When Sr2HfO4 in I41/acd, No. 142 is calculated with r2SCAN, the energy separation between the two highest valence bands is 0.00 eV.
We ran r2SCAN+rVV10 on Cs2Ag2ZrS4 in C222 and found that its energy separation between the two highest valence bands is 0.14 eV.
When HgHfCl6 in R-3, No. 148 is calculated with r2SCAN+rVV10, the energy separation between the two highest valence bands is 0.02 eV.
When TbDyCu2O4 in P-3m1, No. 164 is calculated with r2SCAN, the energy separation between the two highest valence bands is 0.00 eV.
We ran r2SCAN+rVV10 on Ba2ThCd2Sb4 in C2/m, No. 12 and found that its energy separation between the two highest valence bands is 0.31 eV.
We ran r2SCAN on Ho2O2Se in P-3m1, No. 164 and found that its energy separation between the two highest valence bands is 0.00 eV.
When TlICl in I4/mmm, No. 139 is calculated with r2SCAN+rVV10, the energy separation between the two highest valence bands is 0.19 eV.
When C3H10Cl5Hg2N in P-1, No. 2 is calculated with r2SCAN+rVV10, the energy separation between the two highest valence bands is 0.01 eV.